Computed values

Task: estimate the transition-state theory on r2SCAN+rVV10 result for the reaction O-Si(nPr)(OMe)2* + H2O → O-Si(OH)(OMe)2* + C3H8 (co-reactant's ligand exchange; following O-H* + Si(nPr)(OMe)3 → O-Si(nPr)(OMe)2* + MeOH; the grafted Si is bonded to one O of the surface) on low-cristobalite SiO2(101) with 4.9 single silanol groups per square nanometre (cell cross-section 1.63 nm² parallel to the surface) (remark: this method missed its lab check on barriers; a higher saddle may lie on the way).
Answer: log₁₀ of the first-order rate constant for reaction from the adsorbed state, in s⁻¹, at 300 °C -6.7 and log₁₀ of the first-order rate constant for reaction from the adsorbed state, in s⁻¹, at 400 °C -3.9

Q: What does rev-vdW-DF2 give for bond scission in CHCC* to give CH* and C2* on Si-terminated CoSi2(111) with a pre-existing O adlayer of 8.1 atoms per nm² (1.12 nm² of surface per periodic cell) (remark: this method missed its lab check on clean surfaces' barriers; the layer has a lower arrangement that the search missed; the barrier may be too high, as the path starts above the reactants' lowest state; the surface itself rearranges; counts from the reactant's rearranged layer; the top may be too high, as its layer is in a higher form than the reactant's; the search may have missed a lower arrangement of the layer; may include a further rebuilding of the surface)?
A: The ETS(covered) − ETS(clean), both relative to the gas phase is -0.70 eV.

Task: estimate the B2GP-PLYP-D3(BJ)//ωB97X-D3(BJ) result for the reaction YCl3(OH2)(g) + e⁻ → YCl2(OH2)⁺(g) + Cl⁻(g) + e⁻ (remark: not checked against measurements).
Answer: minimum energy thermochemically required for the reaction at 0 K 7.77 eV

Task: estimate the r2SCAN+rVV10 result for H2S on F-terminated TiN(111), with a full F layer occupying the next N layer's sites (undissociated, 1.08 molecules/nm²) (remark: an idealized termination).
Answer: Bader net charge on the adsorbed molecule or its fragments 0.01 e and change in surface work function due to the adsorbate -0.07 eV

Q: What does transition-state theory on ωB97M(2)//PBE0-D3(BJ) give for the gas-phase reaction HfH4 + NH3 → HfH3(NH2) + H2 (remark: not checked against measurements; the reactants first form a complex; the barrier from the reactants' complex may be much higher)?
A: The lg(k′/s⁻¹) at 200 °C and 100 Pa coreactant partial pressure, pseudo-first-order is 6.4, the lg(k′/s⁻¹) at 300 °C and 100 Pa coreactant partial pressure, pseudo-first-order is 6.0 and the lg(k′/s⁻¹) at 400 °C and 100 Pa coreactant partial pressure, pseudo-first-order is 5.8.

Task: estimate the ωB97M-V//ωB97X-D3(BJ) result for the gas-phase dissociation CHCl=CHCl⁺ → CHClCCl⁺ + H (parent molecule: (Z)-1,2-dichloroethylene) (remark: not checked against measurements; the ion is twisted about the double bond).
Answer: 0 K dissociation energy 3.84 eV

Q: What does r2SCAN ΔSCF on r2SCAN+rVV10 geometries give for a surface Zn atom (bonded to 5 O; 3.0 Å below the adsorbate-free surface's top heavy atom) beside reacted AlEt3 (split into C4H10Al (on O) and C2H5 (on Ga)) on clean amorphous InGaZnO4 (at a coverage of 0.86/nm²) (remark: its lab check passed, but had no case like this; one small patch, and a learned potential made the glass; other products may be lower)?
A: The Zn 2p3/2 BE shift from the substrate signal is 0.17 eV, the initial-state component of the Zn 2p3/2 binding energy shift with respect to the substrate line is -0.04 eV and the final-state contribution to the Zn 2p3/2 core-level shift relative to the substrate peak is 0.21 eV.

Task: estimate the r2SCAN+rVV10 result for the reaction Si-C + HCl → Si-Cl + H-C of one molecule with one Si-C bond in hydrogenated amorphous silicon carbonitride (SiCN:H) with 39% H (modelled as Si36N22C28H54) (at one 1.85 Å bond picked as typical, with the attacked Si bonded to 1 H, 1 N and 2 C, and the leaving C to 1 H and 3 Si at angles of 106°, 110° and 116° to the bond) (remark: this method missed its lab check on reaction energies; the glass is a bond-switching model).
Answer: reaction energy relative to the gas-phase molecule and the pristine glass (negative = exothermic) 0.88 eV

Q: What does DD-RSH-CAM give for a Nb dopant on a Si site (Nb_Si) in 4H-SiC (2a site, CN = 4 (C), d_avg = 1.88 Å)?
A: The maximum stable charge state, q_max is 1 e and the lower limit of the stable charge states is -1 e.

Q: What does DD-r2SCAN give for a Ru interstitial (Ru_i) in monoclinic HfO2 (P21/c) (spin-polarized, total moment 1 μB at charge state -1 and 0 μB at charge state -2) (remark: one charge is never the lowest (negative U))?
A: The ΔQ (-1/-2) is 2.68 amu^½ Å and the maximum ionic displacement between the -1 and -2 charge states is 0.18 Å.

Task: estimate the r2SCAN+rVV10//rev-vdW-DF2 result for the reaction Mo(PF)F* → Mo(PF)* + F* on Mo(110) (remark: this method puts whole depositions too far uphill).
Answer: reaction energy with each species adsorbed separately 0.29 eV

Q: What does CCSD(T)//ωB97X-D3(BJ) give for Cl atom loss from gaseous SiCl2BrI to form SiClBrI (remark: not checked against measurements)?
A: The bond dissociation energy at 0 K is 4.48 eV.

Task: estimate the r2SCAN+rVV10 result for Se adatom (on S face) on free-standing Janus 2H-MoSSe monolayer (remark: such values missed their lab check).
Answer: charge-state transition level (+/0) referenced to the VBM -0.25 eV, charge-state transition level (+/0) under the CBM 1.92 eV and ε(+1/0) − E_vac -6.13 eV

Q: What does harmonic transition-state theory on rev-vdW-DF2 give for the reaction C2H2* → 2 CH* on Rh(111) precovered with 4.0 N per nm² (1.01 nm² cell) (remark: this method missed its lab check on clean surfaces' barriers; the saddle has no imaginary mode on a rigid slab; DFT didn't follow the whole path)?
A: The log10 of the forward rate coefficient in s⁻¹ at 200 °C is 6.4, the log10 of the forward rate coefficient in s⁻¹ at 300 °C is 7.5, the log10 of the forward rate coefficient in s⁻¹ at 400 °C is 8.3 and the log10 of the reverse rate constant in s⁻¹ at 300 °C, per site at unit coverages is 5.9.

Q: What does r2SCAN+rVV10 give for the etch step (*Si)SiH2Cl + HF(g) → *SiH + SiH2ClF(g) (HF breaking the last Si-Si back bond) on Si(111), with one H on each top Si atom (1.15 nm² cell)?
A: The length of the Si–H bond formed in the reaction, in the product geometry is 1.50 Å.

Task: estimate the HSE06 on r2SCAN+rVV10 geometries result for wurtzite-structure Ga0.75Sc0.25N with 2.08% of its cation sites occupied by Y (zero stress, single Ga35Sc12YN48 SQS, homogeneous polarization switching via the nonpolar h-BN-like phase) (remark: not checked against measurements).
Answer: ferroelectric switching barrier 265.8 meV per formula unit